Simulation summary

Crystal; Space group; System; Method; Result
Al2HfSe5; R3m; -; r²SCAN+rVV10; magnetic moment 0.00 μB per atom
LaCu2O3; Cmmm; -; r²SCAN+U; average volume per atom 13.4 A^3/atom
Co4Sn5; C2/m; -; r2SCAN; "ρ 6.22 g/cm3; energy above the lowest-energy combination of other phases 58 meV atom⁻¹; cohesion energy 3.85 eV/atom; DOS(E_F) 0.34 per eV per atom"
Nb4Fe2Ge; Cmmm; -; r2SCAN; bulk modulus B_0 176 GPa
CsAgI2; Cmc21; (010) surface; r2SCAN; surface energy γ 0.11 J m-2
C3Sb5As; C2/m; -; r²SCAN+rVV10; "ρ 5.85 g/cm3; energy above the lowest-energy combination of other phases 17 meV atom⁻¹; cohesion energy 4.45 eV/atom; DOS(E_F) 0.07 per eV per atom"
Mg2SiB48C2; C222; -; HSE06; calculated direct gap E_g^dir 2.41 eV
Cr2SnGe; Pmc21; -; r2SCAN; "ρ 6.86 g/cm3; energy above the lowest-energy combination of other phases 135 meV atom⁻¹; cohesion energy 3.40 eV/atom; DOS(E_F) 0.46 per eV per atom"
Zn3In4Te9; C2; (42-3)-oriented surface; r²SCAN+rVV10; surface energy γ 0.48 J m-2
YSiO2N; Pnma; (111)-oriented surface; r2SCAN; surface energy γ 1.21 J m-2
Mg4Mn3Ga3; Pmma; -; r2SCAN; formation energy from the elements -0.18 eV/atom
Ba4Ti3V(BO3)8; R-3c; -; r²SCAN+rVV10; "ρ 4.27 g/cm3; energy above the lowest-energy combination of other phases 22 meV atom⁻¹; cohesion energy 6.72 eV/atom"